Computed values

When the surface reaction N2H4(ads) + F(ads) → NH2NH(ads) + HF(ads) on Mo(110) bearing 10.7 preadsorbed F per nm² (simulation cell of 1.12 nm² in the surface plane) is calculated with RPBE//rev-vdW-DF2 (remark: an adsorbed state may be short-lived; the layer has a lower arrangement that the search missed; the layer rearranges into a higher form than its reference, and a lower one may exist), the reverse activation barrier from the separately adsorbed products is 0.87 eV.